Computed values

| Compound | System | Functional | Remark | E_TS relative to the separated reactants [eV] | Reaction barrier from the adsorbed state [eV] |
|---|---|---|---|---|---|
| amorphous SiO2 with 4.1 OH per nm² | reaction [C6H4N3]* + Ru(EtCp)2 → EtCp* + [C6H4N3]Ru(EtCp) (Ru(EtCp)2 = bis(ethylcyclopentadienyl)ruthenium) at a full inhibitor layer of benzotriazole (bound by benzotriazole + OH* → C6H4N3* + H2O; 2.1 per nm²), 1.45 nm² cell | r2SCAN+rVV10 | not checked against measurements; a higher saddle may lie on the way; from a constrained structure, not a true saddle; one patch of a glass that a learned potential made; the slab has a lower form | 3.40 | 4.44 |